Simulation summary

According to PBEsol on HSE06 geometries, F on O's site next to Ti on Zr's site in monoclinic ZrO2 (P21/c) (charge -1, spin 1, on the O site with 3 Zr at a mean 2.09 Å, about C1 symmetry, nucleus: Zr with 7 O at 2.09 to 2.27 Å, 3.28 Å from the atom with the most spin) (remark: hardly checked against measurements for such a metal; the isotropic part lacks core polarization) has a ⁹¹Zr anisotropic hyperfine coupling constant b (A∥ = a + 2b) of -0.99 MHz. According to r²SCAN on HSE06 geometries, zirconium-site aluminum neighboring zirconium-site yttrium in hafnium zirconate (Pc) (polar orthorhombic phase, Hf and Zr in alternate (001) planes, charge -1, spin 1/2, about C1 symmetry, nucleus: Zr with 7 O at 2.06 to 2.25 Å, 3.6 Å from the atom with the most spin) (remark: this charge is never the stable one; the isotropic part lacks core polarization; in a test radical the isotropic part was over 25% off the all-electron value) has a ⁹¹Zr anisotropic hyperfine coupling constant b (A∥ = a + 2b) of -0.31 MHz.